Calculated properties

formula & symmetry & system & functional & remark & volume [Å3/atom] \\
\hline
Ag2Au & Immm & - & PBEsol & - & 17 \\
SnPtPd2 & P4/mmm & - & SevenNet-0 (machine-learned potential) & - & 17 \\
Ni4RhTa & F-43m & +0.75% isotropic strain within the (001) plane & PBEsol & - & 12 \\
TiNb & Cmmm & - & MACE-MPA-0 (machine-learned potential) & doubtful: it relaxed to a cell whose proportions differ from the given one's by over 8% & 18 \\
W2V3 & I4/mmm & - & PBEsol & - & 14 \\
Pd2MoTa & Cmmm & - & r²SCAN & - & 16 \\
In3AsSb2 & I-4m2 & - & HSE06 & - & 33 \\
Ba4Ge2SeS7 & P1 & - & r²SCAN & - & 28 \\
ZnSc3N & Pm-3m & - & PBEsol & - & 17 \\
NiTiGe & Pnma & - & PBEsol & - & 13 \\
NaAlSe2 & C2/c & -1.6% biaxial strain in the (001) plane & PBEsol & - & 23 \\
VAg3S2Te2 & Cmm2 & - & r²SCAN & - & 29 \\
TiVSi & P4/nmm & - & HSEsol & - & 14 \\
AgCu3KCs3 & Pmm2 & - & PBEsol & - & 36 \\
Ga3NiY3Si2 & P-62m & - & optB88-vdW & - & 19 \\
HfYP2 & C2/m & - & PBEsol & - & 19 \\